{"formula": "a single Ga adatom on Si(111), with one F on each top Si atom", "xc": "transition-state theory on rev-vdW-DF2 with r2SCAN+rVV10's prefactor", "remark": "the same calculation in r2SCAN+rVV10 missed its lab check on barriers; an idealized termination", "k_hop per path along the easiest direction (T = 25 °C) [s⁻¹]": 3.4e+10}
{"formula": "single Ta adatom on the W(211) surface", "xc": "transition-state theory on RPBE with PBEsol's prefactor", "remark": "the same calculation in r2SCAN+rVV10 missed its lab check on barriers", "k_hop per path along the easiest direction (T = 25 °C) [s⁻¹]": 5.3, "k_hop per path along the easiest direction (T = 100 °C) [s⁻¹]": 1100, "k_hop per path along the easiest direction (T = 250 °C) [s⁻¹]": 500000, "k_hop per path along the easiest direction (T = 400 °C) [s⁻¹]": 1.5e+07}